DFT-HSE06 run on rhombohedral ordered Ga0.2Al0.8P0.4As0.6 in R3m (remark: doubtful: it includes the strain energy of another functional's geometry) finished: formation energy = -0.63 eV/atom
HISS+SOC run on cubic La2GaGe in Fm-3m (remark: without LO-TO splitting) finished: highest zone-center phonon frequency = 137 cm-1